Computed values

## otherwise H-covered GaN(0001), with one Si atom in the nearest like top site that isn't bonded to the site, reaction CH3* + H* → CH4(g) (recombinative desorption) at two neighbouring top atoms (Ga-CH3 and Ga-H), H on three top atoms in four, 1.05 nm² cell
r2SCAN+rVV10 results
remark: its electronic state is in doubt
zero-point correction to the reaction energy (to the separated products): 0.02 eV

## clean Si(001)-(2×1), reaction GeCl2(g) → GeCl2* (addition to dangling bonds; the Ge atom bridges the two sites) at neighbouring atoms of two dimers in one row (bare Si and bare Si), lateral cell area of 2.36 nm²
r2SCAN+rVV10 results
remark: a state with two lone dangling bonds may have a lower, spin-polarized form
zero-point correction to the reaction energy (from the separated reactants to the product): 0.05 eV

## amorphous HfO2, reaction Hf-O + CH3OH → Hf-OCH3 + H-O of one molecule with one Hf-O bond, at one 2.25 Å bond picked for a low product, with the attacked Hf bonded to 6 O, and the leaving O to 3 Hf at angles of 106° and 140° to the bond
r2SCAN+rVV10 results
remark: a learned potential made the glass; other bonds change too; the molecule splits at another bond first; the attacked bond doesn't fully break
zero-point correction to the reaction energy (from the free gas and the empty glass): 0.11 eV

## Al₂O₃(0001) (α phase, bare surface), etch step CCl4(g) → CCl3 (near the surface, with no covalent bond to it) + Cl (on 1 Al), where the CCl3 is held as a cation (CCl4 breaking its C-Cl bond), A = 1.37 nm² per surface cell
r2SCAN+rVV10 results
remark: the product is barely a minimum
zero-point correction to the reaction energy (from the separated reactants to the product): 0.03 eV

## uncovered Ru(0001) surface, reaction GaMe3 → GaMe2* + Me* (dissociative adsorption), lateral cell area of 1.01 nm²
r2SCAN+rVV10 results
remark: other bonds change too
zero-point correction to the reaction energy (from the separated reactants to the product): -0.02 eV

## W(110) with 3.5 I per nm² on its terrace, etch step *WI + *I → WI2(g) (the W is an adatom, and takes I from the terrace), 1.13 nm² cell
r2SCAN+rVV10 results
remark: another form of the site takes a further ligand with no barrier; the open-shell product is less sure
zero-point correction to the reaction energy (to the separated products): -0.04 eV

## Mo(110) with 0.9 F/nm² on the terrace, etch step *MoF5 + *F → MoF6(g) (the Mo is an adatom, and takes F from the terrace), A = 1.12 nm² per surface cell
r2SCAN+rVV10 results
remark: the initial surface has a lower form
zero-point correction to the reaction energy (to the separated products): 0.02 eV

## (001)-oriented tetragonal SrTiO₃ with a clean TiO₂-terminated surface, etch step NF3(g) → F (on 1 Ti) + NF2 (on 1 Ti), where the NF2 is held only through its F, with no bond from its N to the surface (NF3 breaking its N-F bond), A = 1.21 nm² per surface cell
r2SCAN+rVV10 results
remark: a far lower form of the product probably exists
zero-point correction to the reaction energy (from the separated reactants to the product): -0.05 eV

## amorphous Si3N4, reaction Si-N + NH3 → Si-NH2 + H-N of one molecule with one Si-N bond, at one 1.74 Å bond picked as typical, with the attacked Si bonded to 4 N, and the leaving N to 3 Si at angles of 118° and 124° to the bond
r2SCAN+rVV10 results
remark: a learned potential made the glass; other bonds change too; the attacked bond doesn't fully break
zero-point correction to the reaction energy (from the free gas and the empty glass): 0.17 eV

## clean Si(001)-(2×1), reaction 2 Bi (top layer) → Bi2(g) + a dimer vacancy (desorption of a group V dimer) at the two atoms of one dimer (bare Bi and bare Bi), lateral cell area of 2.36 nm²
r2SCAN+rVV10 results
remark: its electronic state is in doubt
zero-point correction to the reaction energy (to the separated products): -0.09 eV

## otherwise H-passivated Si(001)-2×1 surface, reaction Cl* + H* → HCl(g) (recombinative desorption) at neighbouring atoms of two dimers in one row (Ge-Cl and Ge-H), lateral cell area of 2.36 nm²
r2SCAN+rVV10 results
zero-point correction to the reaction energy (to the separated products): -0.06 eV

## amorphous hydrogenated silicon nitride (SiN:H) with 20 atomic percent hydrogen (simulation cell Si₄₄N₆₂H₂₆), reaction Si-H + H2 → Si-H + H2 of one molecule with one Si-H bond, scissile bond 1.48 Å, one site picked for a low-lying TS, Si reaction center bound to 1 H and 3 N, departing H bound to 1 Si
r2SCAN+rVV10 results
remark: the glass is a bond-switching model; an exchange, so it measures only a rearrangement of the glass
zero-point correction to the reaction energy (from the free gas and the empty glass, with the by-product removed to the gas): 0.00 eV

## α-cristobalite SiO2(101) with 4.9 single silanols per nm², reaction O-HfCl3* + O → O-HfOCl2* + Cl (ligand's substitution by a radical; following O-H* + HfCl4 → O-HfCl3* + HCl; the grafted Hf is bonded to one O and one OH of the surface), 1.63 nm² cell
r2SCAN+rVV10 results
zero-point correction to the reaction energy (from the separated reactants to the separated products): 0.02 eV

## fluorinated silica glass (SiOF) at 7 at.% F (simulated as Si₃₆F₈O₆₈), reaction Si-F + HF → Si-F + HF of one molecule with one Si-F bond, one 1.58 Å bond sampled as typical, leaving F initially bonded to 1 Si, attacked Si lying 1.58 Å from its F neighbour and 1.60, 1.61 and 1.61 Å from its three O neighbours
r2SCAN+rVV10 results
remark: the glass is a bond-switching model; an exchange, so it measures only a rearrangement of the glass
zero-point correction to the reaction energy (from the free gas and the empty glass, with the by-product removed to the gas): 0.00 eV

## bare (110) surface of rutile SnO₂, etch step CHF3(g) → CF2 (near the surface, with no covalent bond to it) + F (on 1 Sn) + H (on 1 O) (CHF3 breaking its C-F bond), 1.29 nm² slab model
r2SCAN+rVV10 results
remark: sensitive to the slab's thickness; the product is barely a minimum
zero-point correction to the reaction energy (from the separated reactants to the product): -0.09 eV

## amorphous SiBCN containing 8 atomic percent hydrogen (modeled as Si₂₈B₂₄N₅₄C₈H₁₀), reaction Si-N + HF → Si-F + H-N of one molecule with one Si-N bond, one representative scissile bond of 1.67 Å making angles of 124° and 140° at N, first shells: 3 N and 1 C around the attacked Si, 3 Si around the leaving N
r2SCAN+rVV10 results
remark: the glass is a bond-switching model; other bonds change too; this glass's gap and easiest reactions may be those of defects; the molecule falls apart with no barrier; the attacked bond doesn't fully break
zero-point correction to the reaction energy (from the free gas and the empty glass): 0.14 eV

## uncovered Rh(111) surface, reaction W(CO)5* → W(CO)4* + CO* (further dissociation; following W(CO)6 → W(CO)5* + CO*; the grafted W is bonded to four Rh of the surface), lateral cell area of 0.99 nm²
r2SCAN+rVV10 results
remark: r2SCAN+rVV10's magnetism here may be an artefact; the reference surface isn't in its lowest form
zero-point correction to the reaction energy: -0.01 eV

## surface-fluorinated β-Ga₂O₃(010), 11.6 F nm⁻², ligand transfer F* + HI → I* + HF, which hands I to a top Ga atom (originally bonded to 3 F and 2 O), A = 1.37 nm² per surface cell
r2SCAN+rVV10 results
remark: the ligand ends on another atom; the surface is metastable, as it has a lower form
zero-point correction to the reaction energy (from the separated reactants to the separated products): 0.06 eV

## clean Si(001)-2×1, with its top layer of Ge, reaction S (adatom) + Ge (top layer) → S (top layer) + Ge (adatom) (an adatom's exchange into the top layer), 2.36 nm² cell
r2SCAN+rVV10 results
zero-point correction to the reaction energy: -0.01 eV

## glassy InGaZnO₄, reaction Zn-O + H2O → Zn-OH + H-O of one molecule with one Zn-O bond, at one 1.99 Å bond picked for a low product, with the attacked Zn bonded to 4 O, and the leaving O to 1 Ga, 1 Zn and 1 In at angles of 100° and 116° to the bond
r2SCAN+rVV10 results
remark: a learned potential made the glass; other bonds change too; the molecule falls apart with no barrier; includes a lasting rearrangement of the glass
zero-point correction to the reaction energy (from the free gas and the empty glass): 0.13 eV

## glassy Si₂N₂O, reaction Si-O + NH3 → Si-NH2 + H-O of one molecule with one Si-O bond, one representative site, d(Si–O) = 1.64 Å, ∠Si–O–Si = 114°, attacked Si bound to 1 O + 3 N, leaving O to 2 Si
r2SCAN+rVV10 results
remark: a learned potential made the glass; other bonds change too; the attacked bond doesn't fully break
zero-point correction to the reaction energy (from the free gas and the empty glass): 0.14 eV

## glassy MgSiO₃, reaction Mg-O + HF → Mg-F + H-O of one molecule with one Mg-O bond, for cleavage of one typical Mg–O bond of length 2.35 Å, Mg center bound to 6 O, departing O bound to 1 Si and 3 Mg, angles at O of 79°, 113° and 126° to the bond
r2SCAN+rVV10 results
remark: a learned potential made the glass; other bonds change too; the molecule falls apart with no barrier
zero-point correction to the reaction energy (from the free gas and the empty glass): 0.12 eV

## otherwise clean Si(001)-2×1 with one P atom in the nearest top site of the same kind that isn't bonded to the site, reaction SiH2Cl* → SiH2* + Cl* (decomposition of an adsorbed fragment; the group's Cl moves to a surface Si atom that is three or more bonds from its site, and its Si atom bonds to a surface Si atom that is two bonds from its site) at the two atoms of one dimer (Si-SiH2Cl and Si-Cl), lateral cell area of 2.36 nm²
r2SCAN+rVV10 results
remark: a state with two lone dangling bonds may have a lower, spin-polarized form; its electronic state is in doubt
zero-point correction to the reaction energy: 0.00 eV

## glassy HfAl₂O₅, reaction Al-O + HF → Al-F + H-O of one molecule with one Al-O bond, single typical site: bond length 1.74 Å, Al under attack with 4 O neighbors, departing O with 3 Al neighbors and angles to the bond of 111° and 133°
r2SCAN+rVV10 results
remark: a learned potential made the glass; other bonds change too; the molecule splits at another bond first; the attacked bond doesn't fully break
zero-point correction to the reaction energy (from the free gas and the empty glass): 0.14 eV

## clean (1̄11) facet of m-ZrO₂, etch step SF6(g) → F (on 1 Zr) + F (on 2 Zr) + SF4 (on 1 Zr), where the SF4 is held only through its F, with no bond from its S to the surface (SF6 breaking its S-F bond), A = 1.33 nm² per surface cell
r2SCAN+rVV10 results
remark: the path was followed in a higher electronic state
zero-point correction to the reaction energy (from the separated reactants to the product): -0.12 eV

## Nb(110) with 7.3 F/nm² on the terrace, etch step *NbF2 + *F → NbF3(g) (the Nb is an adatom, and takes F from the terrace), A = 1.23 nm² per surface cell
r2SCAN+rVV10 results
remark: the open-shell product is less sure
zero-point correction to the reaction energy (to the separated products): -0.04 eV

## otherwise H-covered 4H-SiC(0001), reaction C2H4(g) → C2H4* (addition to dangling bonds; one C atom bonds to each site) at two neighbouring top atoms (bare Si and bare Si), lateral cell area of 0.98 nm²
r2SCAN+rVV10 results
remark: its electronic state is in doubt
zero-point correction to the reaction energy (from the separated reactants to the product): 0.13 eV

## H-covered Ge(111), reaction SiH2(g) + H* → SiH3* (insertion in a surface bond) at a surface Ge atom, 1.25 nm² cell
r2SCAN+rVV10 results
remark: a structure isn't fully relaxed
zero-point correction to the reaction energy (from the separated reactants to the product): 0.16 eV

## amorphous SiO_x (x = 1.75) in a supercell of composition Si₄₀O₇₀, reaction Si-O + H2O → Si-OH + H-O of one molecule with one Si-O bond, attack on Si bonded to 4 O, cleaving one typical 1.63 Å bond to O that bridges 2 Si at 139°
r2SCAN+rVV10 results
remark: the glass is a bond-switching model; other bonds change too
zero-point correction to the reaction energy (from the free gas and the empty glass): 0.14 eV

## glassy AlN, reaction Al-N + H2O → Al-OH + H-N of one molecule with one Al-N bond, single typical site: bond length 1.87 Å, Al under attack with 4 N neighbors, departing N with 3 Al neighbors and angles to the bond of 110° and 114°
r2SCAN+rVV10 results
remark: a learned potential made the glass; other bonds change too; the molecule falls apart with no barrier; the attacked bond doesn't fully break
zero-point correction to the reaction energy (from the free gas and the empty glass): 0.14 eV

## glassy Hf₂Si₂O₅N₂, reaction Hf-N + H2O → Hf-OH + H-N of one molecule with one Hf-N bond, at one 2.17 Å bond picked as typical, with the attacked Hf bonded to 3 N and 5 O, and the leaving N to 1 Si and 3 Hf at angles of 90°, 109° and 125° to the bond
r2SCAN+rVV10 results
remark: a learned potential made the glass; other bonds change too; the attacked bond doesn't fully break
zero-point correction to the reaction energy (from the free gas and the empty glass): 0.12 eV